DFT results

amorphous Zr2Al2O7, reaction Al-O + H2 → Al-H + H-O of one molecule with one Al-O bond, at one 1.81 Å bond picked for a low transition state, with the attacked Al bonded to 5 O, and the leaving O to 1 Al and 2 Zr at angles of 101° and 125° to the bond, before the molecule comes; r²SCAN+rVV10 (remark: a learned potential made the glass); Bader charge of the attacked Al 2.51 e; Bader charge of the leaving O -1.40 e